[r2SCAN] Co5Se8(001) surface (F-43m, No. 216), 14.5 Å film: work function φ = 5.1 eV
[HSE06] CuPt3 (P4/mmm, No. 123): DOS near E_F (about ±0.2 eV) = 0.974 states/eV per atom, Fermi-surface average of v_F = 4.555 10⁵ m/s